DFT results

pristine cobalt (0001) substrate, F atom (bonded to C; one of 3 alike) of intact adsorbed CF3COOH, 1.19 nm⁻² coverage by r2SCAN ΔSCF on r2SCAN+rVV10 geometries (remark: its lab check passed, but had no case like this) -> F 1s core-level binding energy relative to EF (calibrated against one experimental peak) 687.51 eV
SiO2 on the polar faces of 4H-SiC (model 4), added F atom (bonded to 1 Si at 1.68 Å; 2.4 Å into the amorphous SiO2 from the interface at the Si face (0001) of 4H-SiC) at a regular C-C bond with added 2 F (charge -2; 0.2 Å into the amorphous SiO2 from the interface at the Si face (0001) of 4H-SiC) in a stack by HSE06 ΔSCF (remark: atoms' shifts narrowly missed their lab check; one small model of the interface; the passivant doesn't stay bonded at the defect) -> F 1s core-electron binding energy (CEBE) from the 4H-SiC VBM, with one-line calibration to experiment 681.19 eV
monoclinic HfO2(-111) hydroxylated to 2.3 bridged and 2.3 terminal OH groups/nm², F atom (bonded to Hf of the surface; accepting an H bond from O) of reacted SiMe3F (split into C3H9Si (on O) and F (on Hf)), 0.76 nm⁻² coverage by HSE06 ΔSCF on r2SCAN+rVV10 geometries (remark: its lab check passed, but had no case like this; other products may be lower) -> F 1s binding energy (referenced to the vacuum level of the adsorbate-free surface, calibrated to one measured line) 689.15 eV
clean (110)-oriented GaAs surface, F atom (bonded to Mo; one of 6 alike) of intact adsorbed MoF6, 0.74 nm⁻² coverage by HSE06 ΔSCF on r2SCAN+rVV10 geometries (remark: its lab check passed, but had no case like this; less sure, as electrons probably drifted into a level that the hole pulls down) -> F 1s binding energy (referenced to the vacuum level of the adsorbate-free surface, calibrated to one measured line) 689.64 eV
amorphous InGaZnO4 with an amorphous SiO2 overlayer (model #2), added F atom (bonded to 1 Sn at 2.10 Å, 1 Ga at 2.12 Å and 1 Zn at 2.18 Å; 5.9 Å into the amorphous InGaZnO4 from the interface) at Sn on Ga's site with added F (charge 0; 5.0 Å into the amorphous InGaZnO4 from the interface) in a stack by HSE06 ΔSCF (remark: atoms' shifts narrowly missed their lab check; one small model of the interface) -> XPS binding energy of F 1s from the valence-band edge of amorphous InGaZnO4, with single-line calibration to experiment 682.12 eV
clean (0001)-oriented α-Al2O3 surface, F atom (bonded to C) of intact adsorbed CH2F2, 0.73 nm⁻² coverage by HSE06 ΔSCF on r2SCAN+rVV10 geometries (remark: its lab check passed, but had no case like this) -> F 1s binding energy (referenced to the vacuum level of the adsorbate-free surface, calibrated to one measured line) 693.94 eV
dimerized Ge(100) (2×1) with a monolayer of H, one on each dimer atom, F atom (bonded to Ge of the surface; 0.7 Å above the adsorbate-free surface's top heavy atom) of reacted ClF3 (split into ClF (on H) and 2 × F (on Ge)), 0.78 nm⁻² coverage by HSE06 ΔSCF on r2SCAN+rVV10 geometries (remark: other products may be lower) -> F 1s binding energy (referenced to the vacuum level of the adsorbate-free surface, calibrated to one measured line) 689.02 eV
pristine tantalum (110) substrate, F atom (bonded to 3 Ta of the surface; one of 4 alike) of reacted hexafluorobutadiene (split into 4 × F (on Ta) and C4F2 (on Ta)), 0.81 nm⁻² coverage by RPBE ΔSCF on r2SCAN+rVV10 geometries (remark: its lab check passed, but had no case like this; other products may be lower) -> F 1s core-level binding energy relative to EF (calibrated against one experimental peak) 685.27 eV
bixbyite-phase In2O3(111) after hydroxylation, with 3.4 OH/nm² in bridging positions, F atom (in F5W; bonded to W; F-W 1.84 Å; one of 2 alike) of the adsorbed product of the step O-H* + WF6 → O-WF5* + HF, 0.56 nm⁻² coverage by r2SCAN ΔSCF on r2SCAN+rVV10 geometries (remark: its lab check passed, but had no case like this; the product may have lower forms; less sure, as electrons probably drifted into a level that the hole pulls down) -> F 1s binding energy (referenced to the vacuum level of the adsorbate-free surface, calibrated to one measured line) 690.65 eV
HfO2-covered Ge(001), added F atom (bonded to 1 Ge at 1.72 Å; 0.9 Å into the amorphous HfO2 from the interface) at a Ge dangling bond (backed by two Ge and one O) with added F (charge 0; 0.2 Å into the amorphous HfO2 from the interface) in a stack by r2SCAN ΔSCF on HSE06 geometries (remark: atoms' shifts narrowly missed their lab check; one small model of the interface) -> Ge-VBM-referenced F 1s binding energy Eb with single-line calibration to experiment 684.43 eV
clean (100)-oriented TiN surface, F atom (bonded to Si, and to Ti of the surface; one of 2 alike) of intact adsorbed SiF2, 0.86 nm⁻² coverage by PBEsol ΔSCF on r2SCAN+rVV10 geometries (remark: its lab check passed, but had no case like this) -> F 1s core-level binding energy relative to EF (calibrated against one experimental peak) 686.07 eV
chlorine-passivated Si(111) surface with one Cl per outermost Si atom, F atom (bonded to Si of the surface; F-surface Si 1.60 Å) of reacted ClF3 (split into Cl (on Si), 2 × F (on Si) and Cl2FSi (with Cl2Si from the slab, with no bond to the surface)), 0.87 nm⁻² coverage by r2SCAN ΔSCF on r2SCAN+rVV10 geometries (remark: other products may be lower) -> F 1s binding energy (referenced to the vacuum level of the adsorbate-free surface, calibrated to one measured line) 690.91 eV
hydroxylated hexagonal La2O3(0001), with 10.0 OH per nm², F atom (bonded to C; one of 6 alike) of intact adsorbed hexafluoroacetylacetone (enol), coverage 0.83 per nm² by HSE06 ΔSCF on r2SCAN+rVV10 geometries (remark: its lab check passed, but had no case like this; one of several forms of this termination; the surface is metastable, as it has a lower form; a bond of the surface opens; a little less sure, as it converged slowly) -> F 1s binding energy (referenced to the vacuum level of the adsorbate-free surface, calibrated to one measured line) 692.07 eV